Simulation summary

A neutral C-on-N antisite in Hf2ZrCN2 in P-3m1 (24-atom cell, from the pure elements) was studied in DFT-PBE, where its defect formation energy equals 1.4 eV.
A neutral cadmium vacancy (V(Cd)) (next to 2 S and 2 Te) in ordered Cd0.5Zn0.5S0.75Te0.25 in No. 25 (relative to the pure elements, supercell of 32 atoms) was studied in DFT-PBE, where its defect formation energy equals 1.8 eV.
Within DFT (LDA), a neutral cesium vacancy (V(Cs)) in CsKTeCl6 in No. 216 (relative to the pure elements, supercell of 36 atoms) (remark: doubtful: it includes the strain energy of another functional's geometry) is found to have a defect formation energy of 5.4 eV.
Within DFT (LDA), a neutral indium vacancy (V(In)) in ordered In0.25Ga0.25Al0.5N in No. 111 (relative to the pure elements, supercell of 32 atoms) (remark: doubtful: it includes the strain energy of another functional's geometry) is found to have a defect formation energy of 6.3 eV.
A neutral antimony vacancy (V(Sb)) in Al3As2Sb in No. 44 (relative to the pure elements, supercell of 30 atoms) was studied in MACE-MPA-0 (machine-learned potential), where its defect formation energy equals 2.8 eV.
Neutral antisite platinum on the palladium sublattice (Pt(Pd)) in Pt2Pd in No. 164 (Pd-rich case, periodic cell with 27 atoms) was studied in DFT-PBE, where its defect formation energy equals 0.1 eV.
A neutral O vacancy in rutile TiO2 in P42/mnm (under -1% of biaxial strain in the (001) plane, 48-atom cell, O-rich) was studied in DFT-r2SCAN (remark: doubtful: it includes the strain energy of another functional's geometry), where its defect formation energy equals 5.1 eV.
A neutral tin vacancy (V(Sn)) (site 4 of 4) in Sn4Ge2SeTe5 in No. 156 (relative to the pure elements, supercell of 36 atoms) was studied in MACE-MPA-0 (machine-learned potential), where its defect formation energy equals 0.4 eV.